Computed values

When B2 YZn (Pm-3m) (-2% biaxial strain in the (111) plane) is calculated with DFT (LDA) (remark: without LO-TO splitting), the highest Γ-point phonon frequency is 167 cm⁻¹.